Calculated properties

r2SCAN+rVV10 gives an SnS-type monolayer of SnSe (at +2% biaxial strain, relaxed from a polar start) (remark: not checked against measurements) a shortest Sn-Se distance (Sn with 5 neighbors) of 2.69 Å and a longest Sn-Se distance (Sn with 5 neighbors) of 3.46 Å.